Calculated properties

Task: estimate the r2SCAN result for Gd2O2(CO3) (Cmcm, #63).
Answer: mean atomic volume 12.7 A^3/atom

Task: estimate the r2SCAN+U result for spinel MnFe2O4.
Answer: bulk modulus K 172 GPa
Experimentally, it has a bulk modulus of 185 GPa (spinel).

Q: What does r2SCAN give for a (11-20)-oriented Nb2Ni3Ga surface (P63/mmc, #194)?
A: The r2SCAN energy change on adsorption of H2S without dissociation is -0.99 eV.

Q: What does r2SCAN+rVV10 give for Al5Sb3Te3 (Cm)?
A: The shear modulus μ is 25 GPa and the modulus of elasticity in tension is 62 GPa.

Q: What does PBEsol give for a (010)-oriented La2SnSb surface (Cmcm, #63)?
A: The surface formation energy is 0.66 J/m².

Q: What does r2SCAN+U give for double perovskite Ba2MnWO6 (Fm-3m, #225)?
A: The ρ is 7.28 g/cm³ and the formation energy with respect to competing phases is -59 meV/atom.

Q: What does r2SCAN+U+rVV10 give for CaLaFeWO6 (P1)?
A: The shear modulus μ is 57 GPa and the modulus of elasticity in tension is 152 GPa.

Q: What does r2SCANh give for CuGeAsSe (Pca21, #29)?
A: The formation energy per atom is -0.21 eV per atom.

Q: What does r2SCAN (on a learned potential's structures, which DFT didn't relax again where its forces were small, with any size correction from that potential's own relaxations) give for Y3InO6 (Ia-3) (ion: H, by: interstitial, directions: 3)?
A: The 3D migration barrier of interstitial H is 1.04 eV.

Q: What does r2SCAN give for a (023)-oriented NaTa3N5 surface (Cmcm, #63)?
A: The WF is 3.39 eV.

Task: estimate the r2SCAN result for ordered Sc0.125Al0.875TiN2 (P-1, #2).
Answer: ρ 4.79 g/cm³, formation energy with respect to competing phases 207 meV/atom, cohesive energy of the solid 6.09 eV per atom and density of states at the Fermi level 0.32 per eV per atom

Q: What does r2SCAN+rVV10 give for RbAlSi3O8 (P-1, #2)?
A: The shear modulus μ is 30 GPa and the modulus of elasticity in tension is 77 GPa.